Simulation summary

amorphous InGaZnO4 with a low mass density of 4.75 g cm⁻³, O atom (bonded to 3 In; 3.75 Å from the defect) at interstitial H (charge -1; as a hydroxyl; nearest metals Zn at 2.4 Å, In at 2.7 Å, In at 2.8 Å, Zn at 2.9 Å and In at 2.9 Å) by r2SCAN meta-GGA (remark: such values missed their lab check; a learned potential made the glass; metals trap two of the electrons, and in HSE06 such forms are almost never as stable as charge +1; includes a lasting rearrangement of the glass) -> nuclear quadrupole coupling constant C_Q of ¹⁷O 5.06 MHz, EFG tensor asymmetry 0.49